Computed values

## Pd5AuIn3 (P63/mcm)
DFT-r2SCAN results
energy of formation: -0.51 eV/atom

## monoclinic Ag2CdSnTeSe3 (Cm, No. 8), neutral Ag-site vacancy
r2SCAN+rVV10 results
change of the net moment by a vacancy: 0.00 μB

## cubic W3Mo (Fm-3m, No. 225)
DFT-PBEsol results
density: 17.23 g/cm³
energy above competing phases: 3 meV/atom
states at Fermi level: 0.52 per eV per atom

## monoclinic K3GdBr6(100) surface (C2, No. 5)
r2SCAN+rVV10 results
remark: perhaps lowered by a distortion
surface energy: 0.25 J/m2